Simulation summary

Si(100)-(2×1) with one OH and one H on each dimer, all OH on the same side of the dimer row, etch step (*Si)2(*SiH)Si(OH) + HCl(g) → (*Si)2(*SiH)SiCl + H2O(g) (HCl replacing OH), 1.18 nm² supercell by ωB97M-V//r²SCAN+rVV10 (remark: not checked against measurements) => adsorption energy before reaction (negative if bound) -0.44 eV, reaction energy (from the separated reactants to the separated products) -0.21 eV, reaction energy (from the separated reactants to the adsorbed products, before desorption) -0.71 eV, desorption energy of the gaseous product 0.50 eV
clean Si(001)-2x1, reaction Si3H8(g) → SiH(SiH3)2* + H* (dissociative adsorption; SiH(SiH3)2 goes to the Ge atom and H to the Si atom) at the two atoms of one dimer (bare Si and bare Ge), 2.36 nm² supercell by HSE06-D3(BJ)//r²SCAN+rVV10 (remark: not checked against measurements) => adsorption energy before reaction (negative if bound) -1.09 eV, reaction energy (from the separated reactants to the product) -2.78 eV
hydroxylated monoclinic HfO2(-111), with 2.3 terminal OH and 2.3 bridging OH per nm², reaction OH* + CF3COOH → O2CCF3* + H2O (surface group's replacement), 1.31 nm² cell by ωB97M-V//r²SCAN+rVV10 (remark: not checked against measurements; a more strongly bound state lies off this path) => adsorption energy before reaction (negative if bound) -0.96 eV
H-covered Ge(110), reaction GeH4(g) + H* → GeH3* + H2(g) (exchange with a surface group; the molecule's Ge atom gives one of its own H atoms to the leaving group, and takes the surface's) at a surface Ge atom, 1.36 nm² supercell by ωB97M-V//r²SCAN+rVV10 (remark: not checked against measurements) => adsorption energy before reaction (negative if bound) -0.17 eV, reaction energy (from the separated reactants to the separated products) -0.34 eV, reaction energy (from the separated reactants to the adsorbed products, before desorption) -0.39 eV, desorption energy of the gaseous product 0.05 eV
silanol-terminated SiO2(101) in the α-cristobalite structure, αOH = 4.9 OH/nm² (single silanols only), reaction O-Sn(NMe2)3* + H2O → O-Sn(NMe2)2(OH)* + HNMe2 (co-reactant's ligand exchange; following O-H* + Sn(NMe2)4 → O-Sn(NMe2)3* + HNMe2; the grafted Sn is bonded to one O of the surface), 1.63 nm² supercell by ωB97M-V//r²SCAN+rVV10 (remark: not checked against measurements) => adsorption energy before reaction (negative if bound) -0.72 eV, reaction energy (from the separated reactants to the separated products) -0.04 eV, reaction energy (from the separated reactants to the separated products, at the best site found) -0.29 eV, reaction energy (from the separated reactants to the adsorbed products, before desorption) -0.72 eV, desorption energy of the gaseous product 0.68 eV
amorphous Si3N4 with 4.3 F and 4.3 NH per nm², etch step (*N)2SiF2 + H2O(g) → (*N)SiF2(OH) + *NH (H2O breaking the Si-N back bond; once the site has reacted with 1 HF), reactant-state bonds at one Si centre: r(Si–F) = 1.58/1.58 Å, r(Si–N) = 1.73/1.74 Å, cell area = 1.16 nm² by rev-vdW-DF2//r²SCAN+rVV10 (remark: not checked against measurements; one patch of a glass that a learned potential made; one site of one small amorphous model; the surface is metastable, as it has a lower form) => adsorption energy before reaction (negative if bound) -0.47 eV, reaction energy (from the separated reactants to the product, at the best site found) -1.16 eV
amorphous InGaZnO4 surface bearing 6.9 OH groups per nm², reaction O-MoO2Cl* + H2O → O-MoO2(OH)* + HCl (co-reactant's ligand exchange; following O-H* + MoO2Cl2 → O-MoO2Cl* + HCl; the grafted Mo is bonded to one O and one OH of the surface), 1.16 nm² supercell by RPBE//r²SCAN+rVV10 (remark: not checked against measurements; one patch of a glass that a learned potential made) => adsorption energy before reaction (negative if bound) -0.47 eV, reaction energy (from the separated reactants to the separated products) 0.36 eV, reaction energy (from the separated reactants to the separated products, at the best site found) 0.01 eV
bare wurtzite ZnO(10-10), ligand transfer O* + Hacac → O-H* + acac*, which hands acac to a top Zn atom (originally bonded to 3 O), 1.34 nm² cell by RPBE//r²SCAN+rVV10 (remark: not checked against measurements) => adsorption energy before reaction (negative if bound) -0.03 eV, reaction energy (from the separated reactants to the product) -0.54 eV, reaction energy (from the separated reactants to the product, in the surface's lowest form found) -1.08 eV
H-passivated 4H-SiC(0001), reaction SiHCl(g) + H* → SiH2Cl* (insertion in a surface bond) at a surface Si atom, 0.98 nm² supercell by r²SCAN+rVV10 (remark: not checked against measurements) => adsorption energy before reaction (negative if bound) -0.47 eV, reaction energy (from the separated reactants to the product) -2.05 eV